Simulation summary

Lu2MgTe4 in Fd-3m; HSE06; lattice thermal conductivity in its best direction at 300 K by the Boltzmann equation in HSE06 3.55 W/(m K)
Ca3Cu4Zn4 in Immm, (110) slab; r2SCAN; surface energy 0.9 J/m²
In2PaPd9 in P4/mmm; r2SCAN; net magnetic moment 0.0 μB per atom
enargite-type Cu3PS4; PBEsol; density 4.34 g/cm³; energy above competing phases -67 meV/atom
MnNa2S4Sn in C2; r²SCAN+rVV10; shear modulus 15 GPa; Young's modulus 37 GPa
In4Se3 in Pnnm, (120) slab; PBEsol; surface energy 0.4 J/m²
Ag8Se in Cmmm; HSE06; calculated band gap 0.0 eV
CaCsO3Tl in C2/c; DD-r²SCANH with spin-orbit coupling; calculated band gap 3.7 eV
BaPb4Tl2 in C2/m; r2SCAN; formation energy -0.3 eV per atom
C4Ta3Ti in Pm-3m; G0W0@r²SCAN; lifetime of electrons at 2 eV by G0W0 8.7 fs; inelastic mean free path of electrons at 2 eV by G0W0 3.9 nm; inelastic mean free path of electrons at 5 eV by G0W0 1.5 nm; lifetime of holes at 2 eV by G0W0 14.0 fs; inelastic mean free path of holes at 2 eV by G0W0 10.1 nm
Rb4BaF5 in I4/m, (110) surface; r2SCAN; work function 1.9 eV
GaSSc2 in Cmcm; r²SCAN+rVV10; shear modulus 62 GPa; Young's modulus 152 GPa